C4 S4 U11 in C2/m / DFT (r2SCAN) / net spin moment: 0.00 μB per atom
As4 Mg7 Se6 Zr3 in R-3m / DFT (LDA) / mass density: 5.17 g/cm³ / density of states at the Fermi energy: 0.30 per eV per atom